Simulation summary

| Formula | Symmetry | Method | Result |
|---|---|---|---|
| Ti4ZnPt | Cmmm, No. 65 | PBEsol+DMFT | largest lasting moment of a d shell in the paramagnet 0.119 μB; largest instantaneous moment of a d shell 1.663 μB; mass enhancement of the quasiparticles 1.152 |
| Fr5HF4 | I4/m, No. 87 | DD-r2SCANH+SOC | theoretical band gap 5.48 eV |
| Hf2CoN | Cmcm, No. 63 | DFT-r2SCAN | volume 13.8 Å³/atom |
| CaAlSi | Cmcm | DFT-HSE06 | density of states within about 0.2 eV of the Fermi level 0.318 states/eV per atom |